Relaxed structures from a DFT study of interstitial C at the perfect screw dislocation in Ge (Fd-3m)

They can include metastable forms and reference structures, such as a clean host or a free molecule. Learned potentials proposed many of the starting structures, and made any amorphous part.

The defect in the dipole's cell (CGe576, charge +2), relaxed in r2SCAN:
577
Lattice="21.2816 -19.7002 2.0054 20.7081 19.7002 -2.014 0 0 16.0607" pbc="T T T"
Ge 30.179 10.266 -1.024
Ge 27.841 9.503 -0.803
Ge 13.863 6.902 -0.658
Ge 13.869 9.361 -0.724
Ge 25.516 6.26 -0.614
Ge 16.184 10.207 -0.59
Ge 23.173 10.293 -0.589
Ge 16.182 12.67 -0.557
Ge 25.488 13.595 -0.626
Ge 18.552 6.144 -0.495
Ge 20.865 6.989 -0.491
Ge 20.855 9.452 -0.538
Ge 23.166 12.756 -0.532
Ge 18.496 13.511 -0.486
Ge 18.584 3.684 -0.342
Ge 18.473 15.971 -0.348
Ge 20.777 16.825 -0.329
Ge 20.709 19.281 -0.064
Ge 16.448 0.382 -0.02
Ge 40.799 0.405 -0.008
Ge 23.386 0.458 0.01
Ge 30.101 0.617 0.026
Ge 14.19 -0.471 0.055
Ge 5.833 0.472 0.079
Ge 21.104 -2.858 0.3
Ge 25.779 -3.643 0.446
Ge 14.118 -2.934 0.383
Ge 5.711 2.921 0.373
Ge 36.074 3.63 0.371
Ge 33.762 2.766 0.476
Ge 28.078 -2.757 0.611
Ge 8.043 3.669 0.632
Ge 11.83 -6.288 0.744
Ge 11.837 -3.869 0.668
Ge 8.043 6.147 0.74
Ge 31.373 6.998 0.844
Ge 30.461 -6.978 0.9
Ge 31.369 9.454 0.931
Ge 30.463 -9.445 0.968
Ge 10.359 9.411 1.022
Ge 9.475 -6.975 1.071
Ge 10.358 6.945 1.099
Ge 32.773 -6.166 1.229
Ge 29.031 3.909 1.215
Ge 29.022 6.319 1.165
Ge 12.693 10.192 1.237
Ge 32.772 -3.683 1.317
Ge 26.678 10.295 1.262
Ge 26.674 12.764 1.331
Ge 7.065 -2.772 1.429
Ge 12.749 2.798 1.407
Ge 15.048 6.107 1.396
Ge 24.356 7.021 1.432
Ge 17.359 9.405 1.433
Ge 24.349 9.483 1.402
Ge 15.006 13.485 1.438
Ge 4.75 -3.636 1.55
Ge 26.719 3.086 1.475
Ge 22.04 6.18 1.523
Ge 17.366 6.943 1.486
Ge 19.675 10.246 1.47
Ge 19.666 12.708 1.515
Ge 21.979 13.55 1.499
Ge 35.1 -2.932 1.574
Ge 15.067 3.644 1.552
Ge 21.949 16.009 1.649
Ge 10.753 -0.566 1.679
Ge 19.762 2.865 1.698
Ge 22.068 3.716 1.667
Ge 26.832 0.679 1.819
Ge 34.942 -0.483 1.859
Ge 17.548 -0.446 2.044
Ge 2.283 0.439 1.978
Ge 12.969 0.371 1.969
Ge 19.85 0.409 1.996
Ge 37.271 0.374 1.971
Ge 6.973 -0.338 2.11
Ge 24.589 -0.337 2.09
Ge 20.034 -16.838 2.267
Ge 22.339 -15.985 2.291
Ge 22.301 -3.662 2.346
Ge 17.604 -2.905 2.293
Ge 37.243 2.824 2.337
Ge 22.318 -13.525 2.437
Ge 15.294 -3.746 2.39
Ge 24.633 -2.812 2.417
Ge 4.538 3.739 2.386
Ge 17.659 -12.758 2.471
Ge 24.633 -12.687 2.516
Ge 17.656 -10.291 2.531
Ge 19.975 -9.448 2.493
Ge 19.977 -6.981 2.455
Ge 15.308 -6.204 2.53
Ge 22.297 -6.133 2.475
Ge 15.339 -13.599 2.554
Ge 24.634 -10.225 2.558
Ge 26.959 -6.929 2.648
Ge 10.625 -2.891 2.615
Ge 30.099 0.599 2.58
Ge 32.571 3.656 2.603
Ge 12.996 -9.483 2.728
Ge 26.951 -9.388 2.704
Ge 12.994 -7.034 2.738
Ge 29.327 -3.665 2.728
Ge 29.293 -6.138 2.85
Ge 9.198 3.008 2.766
Ge 32.553 6.12 2.771
C 28.277 0.161 2.977
Ge 9.101 0.599 3.049
Ge 30.178 10.268 2.999
Ge 30.236 2.979 3.103
Ge 33.975 -7.053 3.234
Ge 8.3 -6.126 3.152
Ge 11.547 6.11 3.175
Ge 27.853 7.015 3.247
Ge 27.846 9.479 3.248
Ge 8.314 -3.652 3.277
Ge 11.55 3.64 3.319
Ge 13.862 9.395 3.295
Ge 31.625 -2.897 3.353
Ge 25.526 6.208 3.436
Ge 13.869 6.929 3.363
Ge 16.185 10.215 3.425
Ge 23.168 10.283 3.425
Ge 25.482 13.581 3.377
Ge 25.543 3.745 3.542
Ge 18.542 6.135 3.517
Ge 20.858 6.98 3.521
Ge 20.85 9.443 3.475
Ge 16.177 12.676 3.456
Ge 23.163 12.745 3.48
Ge 18.491 13.518 3.529
Ge 36.274 -3.755 3.578
Ge 3.543 -2.834 3.616
Ge 16.26 2.82 3.617
Ge 38.58 -2.91 3.679
Ge 23.235 2.905 3.699
Ge 18.572 3.672 3.667
Ge 18.467 15.98 3.668
Ge 20.771 16.829 3.689
Ge 38.514 -0.451 3.92
Ge 3.376 -0.39 3.976
Ge 21.021 -0.416 4.025
Ge 16.309 0.372 3.997
Ge 23.307 0.446 4.007
Ge 33.855 0.354 3.98
Ge 40.818 0.401 3.976
Ge 20.688 19.284 3.973
Ge 13.989 -0.487 4.102
Ge 5.634 0.46 4.059
Ge 31.592 -0.561 4.243
Ge 23.516 -16.807 4.273
Ge 18.85 -16.03 4.306
Ge 18.775 -3.725 4.316
Ge 21.083 -2.874 4.304
Ge 14.114 -2.936 4.394
Ge 5.709 2.922 4.39
Ge 36.051 3.635 4.409
Ge 18.828 -13.567 4.459
Ge 25.805 -13.504 4.527
Ge 21.144 -12.725 4.453
Ge 21.14 -10.261 4.504
Ge 16.481 -7.022 4.524
Ge 23.453 -6.964 4.511
Ge 18.796 -6.186 4.454
Ge 25.783 -3.679 4.505
Ge 27.913 -0.738 4.527
Ge 33.728 2.793 4.535
Ge 14.171 -12.779 4.61
Ge 16.484 -9.484 4.554
Ge 23.459 -9.427 4.552
Ge 25.779 -6.148 4.626
Ge 11.779 -3.685 4.645
Ge 28.126 -12.693 4.705
Ge 14.169 -10.324 4.686
Ge 28.129 -10.237 4.726
Ge 11.783 -6.165 4.746
Ge 7.988 3.857 4.688
Ge 28.201 -3.102 4.785
Ge 7.999 6.275 4.773
Ge 30.469 -7.006 4.926
Ge 31.349 6.93 4.851
Ge 31.349 9.404 4.941
Ge 30.46 -9.464 4.983
Ge 10.365 9.416 5.043
Ge 9.466 -6.965 5.099
Ge 10.355 6.957 5.109
Ge 32.82 -6.305 5.235
Ge 29.035 6.094 5.19
Ge 32.834 -3.884 5.294
Ge 29.046 3.588 5.256
Ge 12.694 10.2 5.284
Ge 26.659 10.314 5.274
Ge 26.657 12.772 5.348
Ge 7.073 -2.814 5.411
Ge 15.045 6.091 5.408
Ge 24.345 7.014 5.448
Ge 17.358 9.402 5.446
Ge 24.342 9.477 5.417
Ge 12.76 2.759 5.453
Ge 26.704 2.854 5.542
Ge 22.03 6.179 5.538
Ge 17.363 6.937 5.502
Ge 19.676 10.246 5.482
Ge 19.67 12.709 5.525
Ge 15.013 13.483 5.462
Ge 21.985 13.554 5.511
Ge 4.754 -3.658 5.551
Ge 35.104 -2.94 5.587
Ge 15.075 3.622 5.571
Ge 9.068 0.55 5.691
Ge 19.748 2.863 5.71
Ge 22.053 3.717 5.683
Ge 21.959 16.017 5.659
Ge 35.125 -0.473 5.885
Ge 17.539 -0.454 6.006
Ge 6.852 -0.387 5.975
Ge 2.28 0.437 6.043
Ge 19.823 0.404 5.979
Ge 37.397 0.372 5.979
Ge 24.327 -0.433 6.109
Ge 12.85 0.325 6.132
Ge 26.586 0.425 6.103
Ge 20.036 -16.844 6.276
Ge 22.342 -15.998 6.302
Ge 17.59 -2.912 6.298
Ge 37.265 2.818 6.344
Ge 22.32 -13.538 6.45
Ge 15.283 -3.759 6.408
Ge 22.239 -3.707 6.351
Ge 24.55 -2.871 6.43
Ge 4.536 3.736 6.399
Ge 17.65 -12.762 6.491
Ge 24.635 -12.703 6.532
Ge 17.646 -10.299 6.549
Ge 19.964 -9.462 6.512
Ge 19.954 -7.001 6.475
Ge 15.299 -6.221 6.535
Ge 22.268 -6.166 6.494
Ge 15.331 -13.601 6.584
Ge 24.627 -10.245 6.575
Ge 9.198 2.873 6.635
Ge 12.974 -9.503 6.712
Ge 26.954 -9.448 6.718
Ge 12.975 -7.04 6.703
Ge 26.952 -6.99 6.675
Ge 32.496 3.629 6.673
Ge 10.627 -3.02 6.777
Ge 32.516 6.105 6.804
Ge 29.299 -6.265 6.92
Ge 29.34 -3.835 6.875
Ge 31.668 -0.627 6.927
Ge 30.17 10.245 7.005
Ge 10.722 -0.611 7.065
Ge 8.278 -6.125 7.176
Ge 31.657 -3.044 7.239
Ge 11.527 6.102 7.186
Ge 27.837 7.004 7.201
Ge 27.837 9.463 7.223
Ge 33.98 -7.044 7.3
Ge 8.274 -3.655 7.324
Ge 30.181 2.858 7.322
Ge 11.51 3.629 7.304
Ge 13.871 9.356 7.307
Ge 25.521 6.177 7.432
Ge 13.864 6.898 7.374
Ge 16.185 10.205 7.44
Ge 23.171 10.292 7.439
Ge 25.485 13.596 7.402
Ge 18.549 6.142 7.534
Ge 20.861 6.988 7.538
Ge 20.853 9.451 7.491
Ge 16.185 12.668 7.473
Ge 23.164 12.756 7.497
Ge 18.498 13.511 7.543
Ge 36.279 -3.758 7.59
Ge 3.563 -2.836 7.621
Ge 16.276 2.827 7.644
Ge 25.537 3.708 7.556
Ge 38.58 -2.909 7.702
Ge 23.217 2.892 7.71
Ge 18.58 3.681 7.688
Ge 18.475 15.971 7.68
Ge 20.778 16.828 7.699
Ge 33.815 0.311 7.857
Ge 38.515 -0.454 7.973
Ge 3.515 -0.388 7.997
Ge 16.445 0.379 8.004
Ge 23.183 0.44 8.048
Ge 40.798 0.406 8.009
Ge 20.71 19.284 7.957
Ge 14.187 -0.474 8.081
Ge 20.913 -0.426 8.058
Ge 27.815 -0.418 8.109
Ge 5.834 0.471 8.11
Ge 23.51 -16.805 8.298
Ge 18.861 -16.026 8.317
Ge 18.751 -3.73 8.332
Ge 21.056 -2.883 8.319
Ge 30.033 0.545 8.301
Ge 14.114 -2.939 8.411
Ge 5.711 2.919 8.404
Ge 36.062 3.619 8.409
Ge 18.834 -13.566 8.472
Ge 21.147 -12.725 8.465
Ge 21.14 -10.265 8.518
Ge 16.461 -7.032 8.542
Ge 23.448 -6.969 8.524
Ge 18.776 -6.193 8.471
Ge 25.746 -3.684 8.494
Ge 33.746 2.751 8.521
Ge 25.806 -13.507 8.553
Ge 14.141 -12.781 8.631
Ge 16.468 -9.494 8.571
Ge 23.457 -9.429 8.566
Ge 25.77 -6.146 8.631
Ge 14.141 -10.311 8.7
Ge 11.834 -3.876 8.698
Ge 28.065 -2.849 8.663
Ge 8.044 3.665 8.665
Ge 28.12 -12.679 8.775
Ge 28.128 -10.23 8.78
Ge 11.825 -6.297 8.774
Ge 8.045 6.142 8.775
Ge 31.347 6.969 8.881
Ge 30.474 -9.491 9.024
Ge 30.488 -7.041 8.975
Ge 31.355 9.431 8.963
Ge 9.469 -6.991 9.101
Ge 10.363 6.931 9.141
Ge 10.368 9.392 9.074
Ge 28.992 6.273 9.205
Ge 32.792 -6.192 9.266
Ge 28.981 3.85 9.269
Ge 12.7 10.182 9.273
Ge 26.675 10.292 9.28
Ge 32.803 -3.713 9.358
Ge 12.751 2.796 9.44
Ge 15.049 6.105 9.429
Ge 24.354 7.011 9.449
Ge 24.348 9.475 9.423
Ge 26.673 12.762 9.353
Ge 7.065 -2.772 9.46
Ge 17.366 6.942 9.518
Ge 17.359 9.404 9.464
Ge 19.674 10.247 9.5
Ge 19.665 12.709 9.546
Ge 15.016 13.48 9.472
Ge 21.977 13.555 9.526
Ge 4.749 -3.635 9.579
Ge 35.122 -2.941 9.609
Ge 26.702 2.915 9.582
Ge 15.069 3.641 9.586
Ge 22.035 6.178 9.552
Ge 10.758 -0.567 9.71
Ge 19.752 2.862 9.732
Ge 22.057 3.715 9.702
Ge 21.947 16.013 9.678
Ge 34.994 -0.488 9.873
Ge 2.284 0.442 10.004
Ge 12.975 0.369 10.002
Ge 37.307 0.375 9.989
Ge 26.618 0.456 9.999
Ge 17.51 -0.452 10.089
Ge 24.36 -0.399 10.069
Ge 6.972 -0.339 10.14
Ge 19.797 0.407 10.054
Ge 20.035 -16.838 10.294
Ge 22.339 -15.985 10.32
Ge 17.591 -2.912 10.327
Ge 15.284 -3.754 10.423
Ge 22.233 -3.7 10.363
Ge 24.537 -2.847 10.424
Ge 37.256 2.824 10.365
Ge 4.54 3.741 10.416
Ge 22.318 -13.525 10.467
Ge 17.65 -12.768 10.502
Ge 24.633 -12.688 10.547
Ge 19.962 -9.464 10.524
Ge 19.954 -7.001 10.485
Ge 22.268 -6.16 10.504
Ge 15.329 -13.61 10.587
Ge 17.644 -10.304 10.562
Ge 24.634 -10.226 10.59
Ge 15.298 -6.214 10.561
Ge 10.627 -2.893 10.645
Ge 26.951 -9.389 10.737
Ge 26.96 -6.931 10.684
Ge 32.549 3.645 10.652
Ge 12.983 -9.499 10.758
Ge 12.985 -7.047 10.77
Ge 29.318 -3.667 10.777
Ge 9.199 3.004 10.799
Ge 32.544 6.116 10.808
Ge 29.298 -6.143 10.884
Ge 30.104 0.594 10.938
Ge 30.176 10.273 11.027
Ge 9.102 0.595 11.08
Ge 8.299 -6.129 11.178
Ge 30.197 3.011 11.189
Ge 11.551 6.102 11.214
Ge 33.989 -7.064 11.272
Ge 8.315 -3.654 11.305
Ge 27.837 7.041 11.268
Ge 13.865 9.393 11.332
Ge 27.841 9.497 11.269
Ge 31.642 -2.913 11.37
Ge 11.552 3.634 11.355
Ge 13.871 6.927 11.397
Ge 23.166 10.29 11.444
Ge 25.482 13.583 11.402
Ge 18.543 6.136 11.549
Ge 25.517 6.218 11.456
Ge 20.851 9.444 11.504
Ge 16.188 10.213 11.458
Ge 16.18 12.674 11.492
Ge 23.162 12.75 11.504
Ge 36.288 -3.76 11.614
Ge 3.542 -2.832 11.645
Ge 25.53 3.759 11.575
Ge 20.857 6.981 11.551
Ge 18.493 13.519 11.563
Ge 38.591 -2.911 11.711
Ge 16.262 2.819 11.653
Ge 23.23 2.902 11.729
Ge 18.573 3.672 11.704
Ge 18.47 15.981 11.704
Ge 20.773 16.83 11.722
Ge 38.538 -0.451 11.946
Ge 27.988 -0.341 11.904
Ge 3.373 -0.388 12.005
Ge 33.99 0.377 11.998
Ge 40.835 0.405 12.003
Ge 20.687 19.285 12.009
Ge 13.988 -0.486 12.145
Ge 20.996 -0.415 12.073
Ge 16.307 0.373 12.051
Ge 23.272 0.448 12.056
Ge 5.632 0.461 12.089
Ge 23.518 -16.804 12.302
Ge 18.859 -16.026 12.335
Ge 21.071 -2.873 12.339
Ge 31.787 -0.584 12.26
Ge 18.767 -3.726 12.352
Ge 14.117 -2.936 12.43
Ge 5.708 2.924 12.42
Ge 36.074 3.65 12.434
Ge 18.833 -13.564 12.489
Ge 21.148 -12.719 12.484
Ge 21.143 -10.255 12.534
Ge 23.459 -6.949 12.536
Ge 18.791 -6.187 12.486
Ge 25.755 -3.636 12.49
Ge 25.806 -13.501 12.558
Ge 14.165 -12.785 12.642
Ge 16.479 -9.487 12.585
Ge 23.462 -9.415 12.582
Ge 16.477 -7.025 12.556
Ge 25.779 -6.107 12.642
Ge 28.072 -2.773 12.621
Ge 33.759 2.806 12.56
Ge 28.128 -12.689 12.736
Ge 14.164 -10.327 12.717
Ge 11.781 -3.684 12.677
Ge 7.988 3.858 12.718
Ge 28.131 -10.232 12.759
Ge 11.783 -6.163 12.776
Ge 8 6.277 12.802
Ge 31.363 6.968 12.883
Ge 30.459 -9.451 13.017
Ge 30.468 -6.988 12.958
Ge 31.36 9.432 12.971
Ge 9.467 -6.962 13.128
Ge 10.354 6.962 13.14
Ge 10.364 9.423 13.072
Ge 29.037 6.194 13.219
Ge 32.825 -6.302 13.262
Ge 32.834 -3.883 13.332
Ge 29.036 3.729 13.291
Ge 12.692 10.207 13.315
Ge 26.658 10.328 13.3
Ge 7.074 -2.813 13.439
Ge 15.048 6.091 13.442
Ge 24.338 9.5 13.437
Ge 26.657 12.782 13.376
Ge 12.762 2.757 13.488
Ge 17.365 6.938 13.535
Ge 24.337 7.047 13.459
Ge 17.361 9.403 13.479
Ge 19.678 10.246 13.514
Ge 15.01 13.486 13.495
Ge 21.987 13.554 13.541
Ge 4.755 -3.656 13.579
Ge 35.111 -2.938 13.616
Ge 26.712 2.959 13.577
Ge 15.076 3.623 13.605
Ge 22.033 6.183 13.567
Ge 19.671 12.709 13.558
Ge 9.066 0.55 13.722
Ge 19.758 2.864 13.746
Ge 22.06 3.72 13.715
Ge 21.96 16.016 13.691
Ge 35.196 -0.472 13.923
Ge 26.824 0.51 13.878
Ge 6.85 -0.386 14.004
Ge 19.854 0.409 14.045
Ge 37.449 0.379 14.014
Ge 17.561 -0.448 14.058
Ge 24.521 -0.367 14.056
Ge 2.28 0.438 14.077
Ge 12.847 0.326 14.17
Ge 20.045 -16.84 14.305
Ge 22.349 -15.991 14.331
Ge 17.602 -2.905 14.339
Ge 15.293 -3.751 14.444
Ge 22.265 -3.674 14.379
Ge 24.576 -2.819 14.441
Ge 37.281 2.824 14.371
Ge 4.537 3.741 14.429
Ge 22.327 -13.529 14.48
Ge 17.661 -12.75 14.52
Ge 19.973 -9.447 14.542
Ge 19.969 -6.983 14.504
Ge 22.286 -6.139 14.52
Ge 15.344 -13.588 14.613
Ge 24.641 -12.689 14.562
Ge 17.656 -10.287 14.578
Ge 24.636 -10.227 14.603
Ge 15.307 -6.211 14.568
Ge 12.984 -9.486 14.742
Ge 26.961 -9.415 14.743
Ge 12.983 -7.026 14.734
Ge 26.958 -6.947 14.687
Ge 9.197 2.874 14.664
Ge 32.53 3.663 14.684
Ge 29.269 -3.648 14.766
Ge 10.628 -3.017 14.808
Ge 31.749 -0.614 14.849
Ge 32.539 6.134 14.826
Ge 29.277 -6.125 14.89
Ge 10.719 -0.609 15.099
Ge 8.279 -6.119 15.205
Ge 31.625 -3.01 15.245
Ge 11.526 6.104 15.214
Ge 27.842 7.057 15.24
Ge 33.973 -7.035 15.335
Ge 30.205 2.948 15.283
Ge 11.508 3.632 15.333
Ge 8.275 -3.651 15.353
Ge 36.274 -3.754 15.625
Ge 25.522 3.82 15.556
Ge 38.577 -2.908 15.737
Ge 3.565 -2.838 15.652
Ge 16.28 2.829 15.676
Ge 23.246 2.912 15.737
Ge 33.847 0.326 15.86
Ge 38.516 -0.453 16.025
Ge 3.514 -0.389 16.029
Ge 27.876 -0.346 15.953
Ge 21.059 -0.398 16.087
Ge 23.511 -16.803 16.329
Ge 18.873 -16.017 16.346
Ge 18.788 -3.708 16.368
Ge 18.843 -13.557 16.501
Ge 21.155 -12.714 16.495
Ge 21.15 -10.252 16.547
Ge 18.797 -6.173 16.502
Ge 25.808 -13.501 16.582
Ge 16.482 -9.477 16.601
Ge 23.466 -9.411 16.595
Ge 16.479 -7.014 16.573
Ge 23.466 -6.946 16.551
Ge 14.16 -12.758 16.658
Ge 14.155 -10.291 16.729
Ge 25.786 -6.113 16.654
Ge 28.121 -12.667 16.801
Ge 28.127 -10.214 16.801
